Calculated properties

BaZnSi(11-20) surface (space group P6_3/mmc), 8.6 Å slab / BEEF-vdW / ionization potential (IP) 3.22 eV
ordered Zr0.5Ti0.5O2(001) surface (space group P2_1), 15.3 Å slab / SCAN / ionization potential (IP) 4.09 eV